Calculated properties

Task: estimate the r2SCAN meta-GGA result for the Nb-Mo-Al compound Nb2MoAl12 (space group Cm) (ε_[010] = +1%, uniaxial).
Answer: D(E) averaged from about 0.4 eV below to about 0.4 eV above E_F 0.418 states/eV per atom, strain energy 0.918 meV per atom and longitudinal stress in uniaxial tension (+) or compression (−) 1.928 GPa

Q: What does r2SCAN meta-GGA give for La4IrO7 (lanthanum iridium oxide) (space group C2/m) (ε_[010] = -3%, uniaxial)?
A: The D(E) averaged from about 0.4 eV below to about 0.4 eV above E_F is 0.131 states/eV per atom, the strain energy is 11.43 meV per atom and the longitudinal stress in uniaxial tension (+) or compression (−) is -7.888 GPa.

Task: estimate the BEEF-vdW result for AsP3Sb4Y8 (space group I4/mmm).
Answer: D(E) averaged from about 0.4 eV below to about 0.4 eV above E_F 0.130 states/eV per atom

Q: What does r2SCAN meta-GGA give for the Co-Ni-Cu compound Co3Ni3Cu2 (space group Pmn2_1)?
A: The D(E) averaged from about 0.4 eV below to about 0.4 eV above E_F is 0.861 states/eV per atom, the degree of spin polarisation around E_F is -66.72 % and the max. atomic spin moment m_s is 1.909 μB.

Task: estimate the SCAN result for the Ti-Mo-W-Fe compound Ti6MoWFe4 (space group I4/mmm).
Answer: D(E) averaged from about 0.4 eV below to about 0.4 eV above E_F 0.611 states/eV per atom

Q: What does r2SCAN meta-GGA give for GeS4Sc2 (space group Fmmm)?
A: The D(E) averaged from about 0.4 eV below to about 0.4 eV above E_F is 0.204 states/eV per atom and the relative energy vs. I-4m2 ordering is 53.88 meV per atom.

Q: What does DFT (PBEsol) give for Zr7C3N4 (space group R-3m) (-0.5% uniaxial strain along [11-20])?
A: The D(E) averaged from about 0.4 eV below to about 0.4 eV above E_F is 0.267 states/eV per atom, the strain energy is 0.433 meV per atom and the longitudinal stress in uniaxial tension (+) or compression (−) is -2.104 GPa.

Task: estimate the DFT (PBEsol) result for Si5Te6 (space group C2/m).
Answer: D(E) averaged from about 0.4 eV below to about 0.4 eV above E_F 0.394 states/eV per atom

Q: What does HSE06 hybrid DFT give for the Fe-Ru-Ga compound FeRuGa (space group Cm) (remark: not the ground state)?
A: The D(E) averaged from about 0.4 eV below to about 0.4 eV above E_F is 0.373 states/eV per atom, the degree of spin polarisation around E_F is -20.40 % and the max. atomic spin moment m_s is 3.227 μB.

Q: What does vdW-DF-C09 give for NbS4Se4W3 (space group Imm2)?
A: The D(E) averaged from about 0.4 eV below to about 0.4 eV above E_F is 0.306 states/eV per atom.

Q: What does r2SCAN meta-GGA give for C3Ge4NbSi6 (space group R3m)?
A: The D(E) averaged from about 0.4 eV below to about 0.4 eV above E_F is 0.224 states/eV per atom.

Q: What does DFT-LDA give for InYS2 (space group Cmme)?
A: The D(E) averaged from about 0.4 eV below to about 0.4 eV above E_F is 0.203 states/eV per atom.

Q: What does optPBE-vdW give for the Ti-Nb-Co-Cu compound TiNbCo2Cu (space group Ama2)?
A: The D(E) averaged from about 0.4 eV below to about 0.4 eV above E_F is 0.859 states/eV per atom.

Q: What does HSE06 hybrid DFT give for orthorhombic Al6Mn (ε_[010] = -1.6%, uniaxial)?
A: The D(E) averaged from about 0.4 eV below to about 0.4 eV above E_F is 0.208 states/eV per atom, the strain energy is 2.355 meV per atom and the longitudinal stress in uniaxial tension (+) or compression (−) is -3.172 GPa.

Task: estimate the optB88-vdW result for the Mn-Co-Ga compound MnCo3Ga2 (space group P-3m1) (at a pressure of 3 GPa).
Answer: D(E) averaged from about 0.4 eV below to about 0.4 eV above E_F 0.628 states/eV per atom, degree of spin polarisation around E_F 40.08 % and max. atomic spin moment m_s 2.834 μB

Task: estimate the DFT (PBEsol) result for the Ce-Fe-In compound CeFe2In3 (space group P6/mmm) (remark: doubtful).
Answer: D(E) averaged from about 0.4 eV below to about 0.4 eV above E_F 1.927 states/eV per atom and max. atomic spin moment m_s 2.310 μB